1. Sn$_{5}$Co$_{2}$La$_{4}$ (C2/m): r2SCAN meta-GGA mean La–neighbor distance (10 nearest neighbors) 3.383 Å